Calculated properties

[DFT (r2SCAN)] AgHf [P4/nmm]: energy of the highest-frequency phonon mode = 21 meV
[DFT (r2SCAN)] CuAlTeSe [Cc] (remark: signs depend on the cell's orientation): piezo constant e11 = -0.04 C/m², piezo constant e12 = 0.03 C/m², piezo constant e13 = 0.03 C/m², piezo constant e15 = 0.01 C/m², piezo constant e24 = 0.00 C/m², piezo constant e26 = 0.00 C/m²
[r2SCAN and HSE06] Al2Gd2SrO7 [I4/mmm]: wavenumber of the most intense infrared band = 459 cm-1, highest infrared intensity among the vibrational modes = 2931 km/mol, total intensity of the IR-active modes = 9724 km/mol, frequency of the highest polar LO mode = 786 cm-1
[DFT (r2SCAN)] CdBeS2 [P-4m2], at 600 K: a-axis phonon thermal conductivity κph = 6.5 W m-1 K-1, b-axis lattice thermal conductivity = 6.5 W m-1 K-1, lattice thermal conductivity along [001] = 4.6 W m-1 K-1
[r2SCAN+SOC] SnCdAg2Te2Se2 [Fmm2], n-type carriers (remark: The undoped crystal's own electrons and holes change the coefficient by 10 μV/K or more up to 10¹⁸ per cm³ at 300 K, up to 10¹⁹ at 600 K and up to 10¹⁹ at 900 K, and the second set's often at heavier doping and lower temperature too. Those values hang on the gap, and on giving electrons and holes the same relaxation time. r2SCAN usually makes a gap too narrow. HSE06 gives these bands a gap of 0.35 eV): maximum PF/τ at room temperature = 2.0 ×10¹⁰ W/(m K² s), maximum PF/τ at 600 K = 7.9 ×10¹⁰ W/(m K² s), maximum PF/τ at 900 K = 17 ×10¹⁰ W/(m K² s)
[DFT (r2SCAN)] CrSr2N3 [P-1]: one-dimensional rms displacement of Sr atoms at 0 K = 0.041 Å, one-dimensional rms displacement of Cr atoms at 0 K = 0.036 Å, one-dimensional rms displacement of N atoms at 0 K = 0.060 Å
[r2SCAN+U] BaMnB2O6 [R-3], at 300 kelvin: median group velocity vg of the heat carriers in the most thermally resistive direction = 2.2 km/s, median τph (heat carriers, lowest-κ direction) = 22 ps
[DFT (r2SCAN)] Ga2SrP2 [P6_3/mmc], at 300 kelvin: median phonon mean free path for heat conduction = 50 nm, median phonon group velocity (heat-carrying modes) = 2.8 km/s, median phonon lifetime (heat-carrying modes) = 20 ps